Task: estimate the r2SCAN+U result for Na3CrCl6 (P-31c).
Answer: magnetic moment on the chromium atom 2.76 Bohr magnetons

Q: What does DFT (r2SCAN) give for Mg6Ga3Sn (P21/c)?
A: The number of 4s electrons per gallium atom in filled states is 1.5, the centroid of the occupied Ga 4s PDOS (EF = 0) is -6.40 eV, the number of 4p electrons per gallium atom in filled states is 3.2, the centroid of the occupied Ga 4p PDOS (EF = 0) is -2.71 eV, the number of 5s electrons per tin atom in filled states is 1.6 and the centroid of the occupied Sn 5s PDOS (EF = 0) is -7.59 eV.

Task: estimate the DFT (r2SCAN) result for Li2CrTiSe4 (P2/m).
Answer: distance between the nearest chromium and selenium atoms 2.57 Å, distance between the nearest titanium and selenium atoms 2.61 Å and distance between the nearest lithium and selenium atoms 2.72 Å

Task: estimate the r2SCAN+rVV10 result for HgGa4Sb4Te (R3m).
Answer: electron effective mass 0.03 m_e

Task: estimate the r2SCAN+U result for Ra2CuMn(P2O7)2 (P1).
Answer: average volume per atom 13.8 Å3/atom

Q: What does DFT (r2SCAN) give for K2LiIrF6 (Fm-3m)?
A: The average volume per atom is 13.1 Å3/atom.

Q: What does DFT (r2SCAN) give for NbPt9Al2 (P4/mmm)?
A: The interband ε2 at 0.5 eV is 28, the interband ε2 at 0.75 eV is 33, the interband ε2 at 1 eV is 32, the interband ε2 at 1.25 eV is 37, the interband ε2 at 1.5 eV is 34 and the interband ε2 at 2 eV is 38.

Q: What does DFT (r2SCAN) give for KRh(SO4)2 (C2/m)?
A: The mean Bader charge on potassium atoms is 0.91 e, the mean Bader charge on rhodium atoms is 1.58 e, the mean Bader charge on sulfur atoms is 4.06 e and the mean Bader charge on oxygen atoms is -1.33 e.

Task: estimate the r2SCAN+rVV10 result for Ca2SnTe3 (P-3m1).
Answer: distance between the nearest calcium and tellurium atoms 3.17 Å and distance between the nearest tin and tellurium atoms 3.19 Å

Task: estimate the DFT (r2SCAN) result for Ba8InSn2 (Immm).
Answer: abs(m_spin) on Ba (SOC) 0.12 Bohr magnetons and total spin magnetization with SOC 2.55 μB per formula unit

Q: What does DFT (r2SCAN) give for CdZnO2 (I-42d)?
A: The ΔEf is -1.39 eV per atom.

Task: estimate the DFT (r2SCAN) result for Sc2HfN3 (P-3m1).
Answer: distance between the nearest hafnium and nitrogen atoms 2.24 Å and distance between the nearest scandium and nitrogen atoms 2.24 Å

Q: What does DFT (r2SCAN) give for Y2TiSi2 (P4/mbm)?
A: The Y 4d projected DOS at the Fermi level (states/eV per Y atom) is 0.39, the Ti 3d projected DOS at the Fermi level (states/eV per Ti atom) is 0.99 and the Si 3p projected DOS at the Fermi level (states/eV per Si atom) is 0.084.

Task: estimate the DFT (r2SCAN) result for HoWO4Cl (C2/m).
Answer: avg. Bader vol. (Ho) 13.1 Å3, avg. Bader vol. (W) 11.4 Å3, avg. Bader vol. (O) 15.9 Å3 and avg. Bader vol. (Cl) 30.5 Å3

Task: estimate the DFT (r2SCAN) result for NiRuSe4 (P21/c).
Answer: avg. Bader vol. (Ni) 11.6 Å3, avg. Bader vol. (Ru) 15.4 Å3 and avg. Bader vol. (Se) 20.3 Å3

Q: What does r2SCAN+rVV10 shifted to the HSE06 gap give for C3H6ClNO (P21/c)?
A: The principal refractive index at 589 nm (axis close to the bc-plane normal) is 1.58, the refractive index along the b axis at 589 nm is 1.60 and the n(589 nm) at 3° from c is 1.68.

Task: estimate the DFT (r2SCAN) result for Ca2Zn2GeSi (P-6m2).
Answer: maximum ρλ over the transport axes 115 ×10⁻¹⁶ Ω m²

Q: What does DFT (r2SCAN) give for KTbP2O7·2H2O (P21/c) (remark: 4f levels left out)?
A: The energy above the convex hull is 22 meV per atom and the ρ is 3.30 g cm⁻³.

Task: estimate the r2SCAN+rVV10 result for CaMo6Te6 (P-6).
Answer: ωp 1.65 eV, Fermi velocity vF (rms) 4.15 ×10⁵ m/s, electrical resistivity times electron MFP 103 ×10⁻¹⁶ Ω m², minimum plasma energy ħω_p 0.35 eV, Drude plasma energy (maximum over directions) 2.82 eV and ρλ product along the best axis 40.0 ×10⁻¹⁶ Ω m²

Q: What does DFT (r2SCAN) give for IrCu4Zn (Cmmm)?
A: The L* is 83, the a* value is -1, the CIELAB yellow-blue coordinate b* is 3 and the colour coordinate C* (CIELAB) is 3.

Q: What does DFT (r2SCAN) give for Lu3Ru2Hg (P4/mmm)?
A: The main component Vzz of the EFG tensor at Ru is 3.72 ×10²¹ V/m², the EFG asymmetry parameter η at the Ru site is 0.00, the Ru NQCC (absolute value) is 41.4 MHz and the Ru NQR frequency ν_NQR (highest line) is 12.4 MHz.

Q: What does DFT (r2SCAN) give for CaPdAuGa2 (P4/nmm) (remark: metallic, and in good metals electrons carry most of the heat)?
A: The B/G ratio is 3.30, the vl is 3.87 km/s, the S-wave velocity VS is 1.80 km/s, the Debye velocity is 2.02 km/s, the Debye characteristic temperature is 225 K and the minimum lattice contribution to the thermal conductivity is 0.58 W m-1 K-1.

Task: estimate the DFT (r2SCAN) result for Pd5InBi (P4/mmm).
Answer: distance between the nearest palladium and bismuth atoms 2.76 Å, distance between the nearest palladium and indium atoms 2.81 Å and shortest Pd–Pd bond length 2.81 Å

Q: What does DFT (r2SCAN) give for Cu5AuZn6 (Cmmm)?
A: The average volume per atom is 13.0 Å3/atom.

Q: What does DFT (r2SCAN) give for EuIrAl4Si2 (P4/mmm)?
A: The highest spin moment in any atom-centred sphere is 6.78 Bohr magnetons.

Task: estimate the DFT (r2SCAN) result for Fr3NbF7 (Cm).
Answer: distance between the nearest niobium and fluorine atoms 2.03 Å and distance between the nearest francium and fluorine atoms 2.96 Å

Q: What does DFT (r2SCAN) give for Ag2TeSe3 (Immm)?
A: The distance between the nearest silver and selenium atoms is 2.80 Å and the distance between the nearest tellurium and selenium atoms is 2.84 Å.

Task: estimate the DFT (r2SCAN) result for Ti4CuAlN2 (P-6m2).
Answer: unscreened Drude plasma frequency ħω_p 3.12 eV, smallest eigenvalue of the unscreened plasma frequency tensor 2.19 eV, energy of the lowest-lying plasmon 15.70 eV, solar absorptance of an opaque sample 45 %, luminous transmittance T_lum for a 10 nm thin film 24 % and width of the hyperbolic frequency range 0.00 eV

Task: estimate the DFT (r2SCAN) result for HfZrTiNi2Pd2As4 (Pm).
Answer: 11 component of the elastic stiffness tensor in Voigt notation 201 GPa, 12 component of the elastic stiffness tensor in Voigt notation 109 GPa, 13 component of the elastic stiffness tensor in Voigt notation 94.0 GPa, 22 component of the elastic stiffness tensor in Voigt notation 205 GPa, 23 component of the elastic stiffness tensor in Voigt notation 106 GPa and 33 component of the elastic stiffness tensor in Voigt notation 265 GPa

Q: What does r2SCAN+U shifted to the HSE06 gap give for K2InUBr6 (C2/m)?
A: The direct absorption onset at α = 1 μm⁻¹ is 2.91 eV, the computed optical absorption onset relative to Eg is 0.10 eV, the direct absorption onset at α = 10 μm⁻¹ is 3.49 eV, the absorption coefficient at 589 nm from direct transitions is 0.00 per μm and the η_max of an ideal 0.5 μm thick solar cell (direct transitions only) is 5.4 %.

Q: What does DFT (r2SCAN) give for the 121Sb Mössbauer spectrum of EuFe4Sb12 (Im-3)?
A: The isomer shift (IS) at the Sb site relative to InSb is -0.62 mm/s, the signed quadrupole coupling constant (QCC) of Sb is 7.71 mm/s, the main component Vzz of the EFG tensor at Sb is -17.6 ×10²¹ V/m² and the EFG asymmetry parameter η at the Sb site is 0.40.

Q: What does r2SCAN+rVV10 give for La8Bi5Se (I-4)?
A: The N(EF) is 0.96 per eV per atom.